DFT (r2SCAN) run on HfAuAl in No. 216 finished: electron effective mass = 0.38 m_e
DFT (r2SCAN) run on Li3TaSSe3 in No. 160 (remark: doubtful) finished: electron effective mass = 1.71 m_e
DFT (PBEsol) run on SrPbSO6 in No. 149 finished: electron effective mass = 0.43 m_e
DFT (r2SCAN) run on Mg2Cd2Zn2Te5S in No. 5 finished: electron effective mass = 0.15 m_e
DFT (LDA) run on Ca2PCl in No. 166 finished: electron effective mass = 0.41 m_e
mBEEF run on CsRbLiInH6 in No. 156 (remark: doubtful: the cell isn't fully relaxed) finished: electron effective mass = 0.47 m_e
DFT (PBEsol) run on SrH4O2BrCl in Cm finished: electron effective mass = 0.43 m_e
vdW-DF3-opt1 run on HgGaI4 in No. 2 (remark: doubtful) finished: electron effective mass = 1.23 m_e
hybrid DFT (HSE06) run on LiAlS2 in P3m1 finished: electron effective mass = 0.54 m_e
SG4 run on CsLiZrBr4Cl2 in No. 5 (remark: doubtful) finished: electron effective mass = 3.53 m_e
DFT (PBEsol) run on Cs3TaS2Se2 in No. 42 finished: electron effective mass = 0.94 m_e
DFT (r2SCAN) run on Mg2ZnCd3Se3Te3 in No. 8 finished: electron effective mass = 0.15 m_e